First-principles data

| formula | space group | system | functional | remark | result |
|---|---|---|---|---|---|
| beta-Ga2O3 | C2/m | Li on Ga's site next to N on O's site | HSE | Li_Ga–N_O(+5) has rearranged away from the named sites; the host may rearrange around Li_Ga–N_O(+5); Li_Ga–N_O(+5) may not be converged | pair binding energy for (Li_Ga-N_O)[+5] formed from Li_Ga[+1] + N_O[+4] (isolated defects minus complex) 3.85 eV |
| (10-14) DyNiP surface | P63/mmc, hexagonal | terminated by NiP over 2 Dy | r²SCAN | - | surface relaxation Δz of the outer Ni atoms (relative to the slab center, outward positive) -0.19 angstrom; surface relaxation Δz of the outer P atoms (relative to the slab center, outward positive) -0.14 angstrom |
| (11-1) CuZn2(AsO4)2 surface | P-1, triclinic | terminated by O over O and ZnO, from the bulk band edges | r²SCAN | - | ionization energy 8.4 eV |
| Si | Fd-3m | Mn migration by the interstitial mechanism, diamond-cubic, charge +1, unpaired electrons: 4 | r²SCAN | - | ΔE_m for 3D migration 0.62 eV |